First-principles data

| Formula | Method | Remark | Result |
|---|---|---|---|
| I-42d CuInSe2(110) on I-42d CuGaSe2(110) | HSE06 hybrid DFT | - | valence offset (film less substrate) 0.07 eV |
| hexagonal La$_{10}$Si$_8$O$_3$(10$\bar{1}$0) on top of cubic TiW(100) [bcc (100)] | r2SCAN+rVV10 | - | work of separation 3.16 J/m²; shortest distance across 2.50 Å; contact potential -0.77 eV |
| amorphous La$_{0.6}$Zn$_{0.4}$O$_{1.3}$/GaN stack | r2SCAN meta-GGA | a learned potential made the glass | insulator density 5.912 g/cm³; insulator's optical permittivity 4.109 |
| P63/mmc WSe2(0001) on R-3 ScCl3(0001) | r2SCAN+rVV10 with HSE06 band edges | - | valence offset (film less substrate) 3.98 eV; conduction offset (film less substrate) 0.25 eV |